Computed values

- tetragonal LiAl5Te4 (space group I-4, no. 82): r2SCAN+rVV10 energy of formation -0.38 eV per atom
- monoclinic CaUZr22O24N16 (space group Pm, no. 6): r2SCANh volume 14.4 Å³ per atom
- KLaSe2 (space group R-3m): r2SCAN+rVV10 volume 31.8 Å³ per atom
- tetragonal Zr8Rh4PdCu3Sn8 (space group P-4, no. 81): r2SCAN density 7.98 g/cm³, cohesive energy 5.29 eV/atom, states at Fermi level 0.341 per eV per atom
- tetragonal Zr4AgSe2 (space group I4/mmm, no. 139): r2SCAN (remark: the magnetic order is undecided) largest atomic moment 0.08 μB, magnetisation 0.03 T, size of the spin polarisation at Fermi level 16 %, lead of parallel spins over the best other order 3 meV per magnetic atom
- monoclinic ScInS2 (space group C2/c, no. 15): r2SCAN net moment 0.00 μB per atom
- tetragonal Sr2YW2N6 (space group I4/mmm, no. 139): r2SCAN calculated band gap 0.00 eV
- Hg2P2Se6 (space group C2/c): HSE06 calculated band gap 1.95 eV
- cubic Cs4SnS4 (space group P-43n, no. 218): HSE06 calculated band gap 3.64 eV
- LiScTe2 (space group Fd-3m): r2SCAN bulk modulus 39 GPa
- orthorhombic CuZn2Ta2N5 (space group Cmc21, no. 36): r2SCAN volume 12.5 Å³ per atom
- triclinic Rb4Ag2H3I4F5 (space group P1, no. 1): r2SCAN+rVV10 calculated least direct gap 3.19 eV
- trigonal WNi6In (space group P-3m1, no. 164): r2SCAN density 11.21 g/cm³, energy above competing phases 62 meV/atom, cohesive energy 4.82 eV/atom, states at Fermi level 0.56 per eV per atom
- tetragonal Ni(dca)2 (space group P42/mnm, no. 136): HSE06 calculated least direct gap 4.34 eV
- orthorhombic AsP (space group Pnnm, no. 58): r2SCAN+rVV10 density 4.00 g/cm³, energy above competing phases 50 meV/atom, cohesive energy 3.25 eV/atom
- monoclinic (VO)2(SeO3)3 (space group P21/c, no. 14): r2SCAN volume 13.8 Å³ per atom
- monoclinic Cu2HgSnTe3S (space group Cm, no. 8): r2SCAN+rVV10 bulk modulus 56 GPa
- triclinic Lu2Sc2GaAl3O12 (space group P-1, no. 2): HSE06 calculated least direct gap 6.92 eV, density 6.63 g/cm³, energy above competing phases 54 meV/atom
- monoclinic In2Al4AsP5 (space group Cm, no. 8): r2SCAN+rVV10 shear modulus 43 GPa, Young's modulus 109 GPa
- (100)-oriented tetragonal Sc5Hf2Ta3Os10 surface (space group I4/mmm, no. 139): r2SCAN work function 4.45 eV
- rhombohedral NaAg3Ta4O12 (space group R3c, no. 161): r2SCAN net moment 0.00 μB per atom
- hexagonal ordered MnSb0.5As0.5 (space group P-6m2, no. 187): r2SCAN volume 19.6 Å³ per atom
- rhombohedral RuCu (space group R-3m, no. 166): r2SCAN net moment 0.00 μB per atom
- NdUO4 (space group I41/amd): r2SCAN (remark: 4f moments left out) largest atomic moment 0.96 μB, magnetisation 0.14 T, lead of parallel spins over the best other order 4 meV per magnetic atom